{"compound": "Al3B2As5", "space_group": "Cm, #8", "system": "Ge_As (next to 2 Al and 2 B), 1 in every 25 substituted", "method": "HSE06 hybrid DFT", "calculated largest spacing between adjacent energy levels near the Fermi level [eV]": 1.166, "calculated E_LUMO − E_HOMO [eV]": 0.000}
{"compound": "CuAuSrSi2 (100)", "space_group": "I-4m2, #119", "system": "8.5 Å thick layer", "method": "r2SCAN+SOC", "work function [eV]": 3.89}
{"compound": "GaInCa2N2", "space_group": "P4mm, #99", "system": "neutral V_Ga, calculated in a cell of 24 atoms", "method": "MVS", "electronic density of states near the Fermi level (within about 0.4 eV) [states/eV per atom]": 0.294}
{"compound": "GaAlIn6Sb8", "space_group": "Amm2, #38", "method": "HSE06 hybrid DFT", "remark": "doubtful: it includes the strain energy of another functional's geometry", "energy of mixing ΔE_mix (reference states: In3GaSb4 and In3AlSb4, both in space group I-42m) [meV/atom]": -0.006}
{"compound": "Zn4SSe2Te", "space_group": "Amm2, #38", "system": "Hg_Zn (next to 2 Se and 2 Te), 1 in every 16 substituted", "method": "PET-MAD-S 1.6 (machine-learned potential)", "substitutional energy [eV]": 1.48}
{"compound": "Tl2MnSnCl6", "space_group": "R-3", "method": "DFT (PBEsol)", "remark": "not the ground state", "electron band mass [m₀]": 0.89}
{"compound": "ZrSc3Sb2", "space_group": "P-4m2, #115", "system": "neutral Sc_Zr, 24 atoms per supercell, pure elements as reference", "method": "r2SCAN meta-GGA", "formation energy [eV]": -0.28}
{"compound": "zinc diarsenide (001)", "space_group": "P43212, #96", "system": "14.5 Å thick layer", "method": "HSEsol", "remark": "doubtful: it includes the strain energy of another functional's geometry", "surface energy per unit area [J/m^2]": 0.45}
{"compound": "MnTiTe4", "space_group": "P-3m1, #164", "system": "P_Te (next to 3 Ti), 1 in every 16 substituted", "method": "r2SCAN+rVV10", "lattice parameter a [Å]": 3.826, "c [Å]": 12.53, "mean dopant–neighbour distance over the 3 closest atoms [Å]": 2.409, "atomic volume change ΔΩ/Ω_0 [%]": -2.378}
{"compound": "Ni3CoCa4O4", "space_group": "Fmmm, #69", "method": "MACE-MPA-0 (machine-learned potential)", "G_H [GPa]": 37.19, "isotropic Young's modulus in the Voigt–Reuss–Hill (VRH) scheme [GPa]": 97.00, "highest phonon frequency at q = 0 for the cell used in the calculation [cm-1]": 646.0, "energy of mixing ΔE_mix (reference states: CaNiO and CaCoO, both in space group P42/mmc) [meV/atom]": -6.719, "Hill-averaged Poisson ratio": 0.304, "polycrystalline longitudinal sound velocity [km s⁻¹]": 5.782}
{"compound": "IrRh2CoAl4", "space_group": "R-3m", "method": "SevenNet-0 (machine-learned potential)", "formation energy per atom [eV per atom]": -0.95}
{"compound": "cadmium diarsenide (010)", "space_group": "P21/c, #14", "system": "8.0 Å thick layer", "method": "r2SCAN meta-GGA", "mean nearest-neighbor separation [Å]": 2.503, "vertical distance between the film's topmost and bottommost nuclei [Å]": 8.428, "smallest interatomic separation [Å]": 2.440}